| compound | space group | system | method | result | measured |
|---|---|---|---|---|---|
| intermetallic Pd₅Al₃ | Pbam | - | r²SCAN | ⟨ε2^inter⟩ (λ = 800–2500 nm) 51.8; average 700–1350 nm optical absorption per particle volume for a small spherical nanoparticle in water 4.5 μm² per μm³; average 400–700 nm optical absorption per particle volume for a small spherical nanoparticle in water 22.1 μm² per μm³ | - |
| Bi₃SbSe₆ | R3m | - | HSE | calculated Eg^dir 0.68 eV | - |
| L12 Rh₃Ti | - | - | r²SCAN | rms group velocity of electrons at the Fermi energy 4.92 10⁵ m/s; plasma energy along the a direction 6.09 eV; b-axis plasma energy ħω_p 6.09 eV; ωp,c 6.09 eV | - |
| potassium scandium sulfide (KScS₂) | R3̄m | - | HSE06 with spin-orbit coupling where it matters, averaged at 300 K, over all directions | average hole effective mass (HSE06) 0.75 m0 | - |
| Cu₂CaSiTeSe₃ | Cm | - | Boltzmann equation in r²SCAN | ratio of coherence conductivity κc to total lattice thermal conductivity κL at 300 K (BTE with the r2SCAN functional) 14.65 %; ratio of maximum to minimum directional lattice thermal conductivity at 300 K from the Boltzmann transport equation with the r2SCAN functional 1.25; minimum over directions of the lattice thermal conductivity κl at 300 K from r2SCAN Boltzmann transport 1.11 W m-1 K-1; r2SCAN average phonon linewidth-to-frequency ratio at 300 K 5.1 %; directionally averaged lattice thermal conductivity κL at 300 K from the r2SCAN phonon BTE 1.23 W m-1 K-1 | - |
| uranium titanium niobium oxide (UTiNb₂O₁₀) | Fddd | temperature: 300, mass of: U, mass: 93.0 | Boltzmann equation in the hybrid HSE06, with U's mass set to 93 | direction-averaged lattice thermal conductivity κ_lat at 300 K from the HSE06 phonon BTE with one element's atomic mass altered 3.70 W m-1 K-1; largest eigenvalue of the κl tensor at 300 K (Peierls–Boltzmann equation, HSE06, mass of one species rescaled) 4.14 W m-1 K-1; lattice thermal conductivity along the least conductive direction at 300 K (BTE, HSE06, atomic mass of one element changed) 3.06 W m-1 K-1; κL,max/κL,min at 300 K (HSE06 phonon BTE, mass of one element altered) 1.35; average κL without isotope scattering at 300 K (HSE06 BTE, one element's mass modified) 3.70 W m-1 K-1; mean frequency-normalised phonon broadening at 300 K from HSE06 Boltzmann transport with one element's atomic mass artificially changed 3.06 % | - |
| strontium iron molybdenum oxide (Sr₃Fe₂MoO₉) | P2₁/c | - | r²SCAN+U | ΔHf -2.52 eV/atom | - |
| tantalum nickel germanide (TaNiGe) | Pnma | - | r²SCAN | ωp,mid/ωp,max (principal values) 0.79; total solar absorptance of a smooth, flat surface 48 %; luminous transmittance in daylight (10 nm film) 23 %; localised surface plasmon Q factor (−ε1/ε2) for 633 nm light 0.00; reflectivity at 633 nm 50 %; ΔR between polarizations at 633 nm 13 points | - |
| silver gallium telluride (AgGa₅Te₈) | P4̄2m | - | r²SCAN's bands fitted to HSE06's (with spin-orbit coupling) | Eg used (HSE06+SOC) 0.85 eV | - |
| intermetallic TiCo₄Al₃ | I4/mmm | - | r²SCAN | D_calc 6.39 g/cc; E_hull (compound itself excluded from the hull) 14 meV/atom; E_coh per atom 4.85 eV/atom; DOS at EF 0.25 per eV per atom | - |
| zirconium tantalum oxide (ZrTaO₄) | P2₁/c | (111̄) surface plane | r²SCAN+rVV10 | specific surface energy 1.10 J/m^2 | - |
| intermetallic Y₄Co₄Ga | C2/m | - | r²SCAN | ⟨ε2^inter⟩ (λ = 800–2500 nm) 33.2; average 700–1350 nm optical absorption per particle volume for a small spherical nanoparticle in water 5.4 μm² per μm³; average 400–700 nm optical absorption per particle volume for a small spherical nanoparticle in water 16.4 μm² per μm³ | - |
| CuGe₂As₃ | Cc | (101) surface plane | r²SCAN | specific surface energy 0.69 J/m^2 | - |
| strontium calcium silicide (SrCaSi) | Pnma | - | r²SCAN | D_calc 2.85 g/cc; E_hull (compound itself excluded from the hull) -19 meV/atom; E_coh per atom 3.40 eV/atom | - |
| magnesium gallium tin nitride (MgGa₂SnN₄) | Pmn2₁ | - | r²SCAN | largest squared coupling factor of the longitudinal thickness mode 4.0 %; d33,max 5.1 pC/N; maximum longitudinal piezoelectric constant e33 1.09 C/m2; maximum effective transverse piezoelectric coefficient e31,f 0.87 C/m2; g33,max 50.0 mV m/N; maximum energy harvesting figure of merit e31,f²/ε 7.8 GPa | - |
| spinel CdY₂S₄ | Fd3̄m | - | r²SCAN | bulk modulus K 68 GPa | - |
| zinc hafnium nitride (ZnHfN₂) | Pna2₁ | - | r²SCAN | volume 13.4 Å^3/atom | - |
| 2H-MoSe2 | P63/mmc | - | r²SCAN+rVV10 | bulk modulus K 48 GPa | bulk modulus 45.7 GPa |
| Nb₂SbO₆F | Imma | - | HSE | calculated Eg^dir 3.36 eV | - |
| stannite CuZn2InS4 | I-42m | - | vdW-DF-cx | volume 20.2 Å^3/atom | - |
| potassium zirconium telluride (KZr₂Te₄) | R3̄m | - | optB86b-vdW | calculated energy band gap 0.00 eV | - |
| Mg3Pd | P63/mmc | - | r²SCAN | ωp,mid/ωp,max (principal values) 1; total solar absorptance of a smooth, flat surface 23 %; luminous transmittance in daylight (10 nm film) 38 %; localised surface plasmon Q factor (−ε1/ε2) for 633 nm light 1.04; reflectivity at 633 nm 69 %; ΔR between polarizations at 633 nm 0 points | - |
| InSb-IV | Cmcm | (100) surface plane | r²SCAN+rVV10 | specific surface energy 0.50 J/m^2 | - |
| B4 MgSe | - | - | HSE | lattice contribution to the a-axis thermal conductivity at 300 K (HSE06 + BTE) 22.23 W m-1 K-1; lattice thermal conductivity along the b axis at 300 K from the Boltzmann transport equation with HSE06 22.23 W m-1 K-1; κL along c at 300 K (HSE06, phonon BTE) 26.36 W m-1 K-1; κ-weighted median phonon MFP (HSE06, BTE, 300 K) 85.3 nm; directionally averaged lattice thermal conductivity κL of the isotopically pure crystal at 300 K from the HSE06 phonon BTE 25.82 W m-1 K-1; proportion of heat-carrying phonon scattering due to 4-phonon interactions at 300 K (Peierls-Boltzmann equation, HSE06 hybrid functional) 18.0 % | - |